DFT results

BaGa2AlGe (Imm2, orthorhombic)
functional: r²SCAN
incompressibility: 54 GPa

Rh3Cu5 (Cmmm, orthorhombic)
functional: r²SCAN
4d-projected electron count per Rh site in the occupied bands: 8.4
centre of gravity of the occupied Rh 4d states with respect to the Fermi energy: -2.58 eV
3d-projected electron count per Cu site in the occupied bands: 9.7
centre of gravity of the occupied Cu 3d states with respect to the Fermi energy: -2.75 eV

SrLaCoO4 (Cmcm, orthorhombic)
functional: r2SCAN+U
net magnetic moment μ: 0.0 μB per atom

Th2ScNi2 (P4/mbm, tetragonal)
functional: r²SCAN
D(EF) with spin-orbit interaction: 0.84 per eV per atom

Y2V2Co15 (R-3m, rhombohedral)
functional: r²SCAN
second-order elastic constant C11: 266 GPa
second-order elastic constant C12: 119 GPa
second-order elastic constant C13: 104 GPa
second-order elastic constant C33: 286 GPa
second-order elastic constant C44: 60.6 GPa
second-order elastic constant C14: -0.9 GPa

Nb5Ir7 (Pmm2, orthorhombic)
functional: r²SCAN
closest Nb–Ir contact distance: 2.71 Å
distance between nearest iridium atoms: 2.74 Å

La2Pt9In (Cmmm)
functional: r²SCAN
5d-projected electron count per La site in the occupied bands: 2.0
centre of gravity of the occupied La 5d states with respect to the Fermi energy: -3.27 eV
4f-projected electron count per La site in the occupied bands: 0.2
centre of gravity of the occupied La 4f states with respect to the Fermi energy: -2.20 eV
5d-projected electron count per Pt site in the occupied bands: 9.0
centre of gravity of the occupied Pt 5d states with respect to the Fermi energy: -3.21 eV

LaPd4In8 (I4/mmm, tetragonal)
functional: r²SCAN
DOS at EF: 0.32 per eV per atom

C12H16Br2 (P21/c, monoclinic)
functional: r2SCAN+rVV10
electron density-of-states effective mass: 2.8 m₀
conduction band effective density of states Nc at room temperature: 1.1e+20 per cm³
energy separation between the two lowest conduction bands: 0.22 eV
mh*: 2.7 m₀
hole density-of-states effective mass: 4.6 m₀
hole effective density of states (Nv) at room temperature: 2.5e+20 per cm³

Au3Zn2Ga2 (C2/m)
functional: r²SCAN
imaginary part of the interband dielectric function at 0.5 eV: 67
imaginary part of the interband dielectric function at 0.75 eV: 54
imaginary part of the interband dielectric function at 1 eV: 43
imaginary part of the interband dielectric function at 1.25 eV: 35
imaginary part of the interband dielectric function at 1.5 eV: 26
imaginary part of the interband dielectric function at 2 eV: 19

C10H6BrNO2 (P-1)
functional: r2SCAN+rVV10
second-order elastic constant C11: 16.2 GPa
second-order elastic constant C12: 9.0 GPa
second-order elastic constant C13: 4.9 GPa
second-order elastic constant C22: 26.0 GPa
second-order elastic constant C23: 13.7 GPa
second-order elastic constant C33: 32.0 GPa

PtGaTaO6 (P42nm, tetragonal)
functional: r²SCAN
CBM effective mass: 0.63 m₀

C26H28Cl2CuN4Se4 (P-1, triclinic)
functional: r2SCAN+rVV10
electron density-of-states effective mass: 11 m₀
conduction band effective density of states Nc at room temperature: 9.6e+20 per cm³
separation between the lowest conduction band and the next one of the same spin: 1.13 eV
mh*: 16 m₀
hole density-of-states effective mass: 9.2 m₀
hole effective density of states (Nv) at room temperature: 7e+20 per cm³

NaBeBO3 (P-1, triclinic)
functional: r²SCAN
CBM effective mass: 0.54 m₀

Nd(OH)Se (P21/m, monoclinic)
functional: r²SCAN
electron effective mass along [010]: 0.86 m₀
effective electron mass along c*: 1.2 m₀
electron mass parallel to the a-axis: 1.2 m₀

Sc2NiPdGa4 (Amm2)
functional: r²SCAN
Drude plasma energy ħΩ_p: 4.09 eV
RMS Fermi velocity: 5.16 ×10⁵ m/s
bulk resistivity × electron mean free path: 15.9 ×10⁻¹⁶ Ω m²
minimum plasma frequency: 3.41 eV
maximum plasma frequency: 4.80 eV
figure of merit ρλ along the optimal transport axis: 11.6 ×10⁻¹⁶ Ω m²

RbNiSbF6 (P3)
functional: HSE06
theoretical direct gap Eg^dir: 5.41 eV
theoretical band gap with SOC: 5.35 eV

CaMgAuAl (Cmc21, orthorhombic)
functional: r²SCAN
theoretical band gap with SOC: 0.00 eV

CsNaBr2 (P4/nmm)
functional: r2SCAN+rVV10
5p-projected electron count per Cs site in the occupied bands: 6.0
occupied Cs 5p band centre relative to the VBM: -6.58 eV
4p-projected electron count per Br site in the occupied bands: 5.8
occupied Br 4p band centre relative to the VBM: -0.67 eV

Hf3Fe2In3 (P-62m, hexagonal)
functional: r²SCAN
450 nm reflectance: 52 %
550 nm reflectance: 48 %
633 nm reflectance: 55 %
650 nm reflectance: 55 %

Ti2Ni2PdPtAl2 (P-4m2)
functional: r²SCAN
imaginary part of the interband dielectric function at 0.5 eV: 52
imaginary part of the interband dielectric function at 0.75 eV: 40
imaginary part of the interband dielectric function at 1 eV: 23
imaginary part of the interband dielectric function at 1.25 eV: 14
imaginary part of the interband dielectric function at 1.5 eV: 18
imaginary part of the interband dielectric function at 2 eV: 14

BaAg3Au2 (P6/mmm, hexagonal)
functional: r²SCAN
T_lum (film thickness 10 nm): 45 %
width of the hyperbolic frequency range: 0.00 eV
mean ε2 over 800–2500 nm (interband only, no Drude term): 19

AgNiTc2O8 (C2/m, monoclinic)
functional: HSE06
theoretical band gap in one spin channel: 3.13 eV

Sc5RhPt4 (P4/mmm, tetragonal)
functional: r²SCAN
unscreened intraband plasma energy: 6.31 eV
minimum Drude plasma frequency over polarization directions: 5.69 eV
position of the lowest plasmon resonance: 11.97 eV
−ε′/ε″ (633 nm): 1.0
solar absorptance at zero transmittance: 34 %
T_lum (film thickness 10 nm): 56 %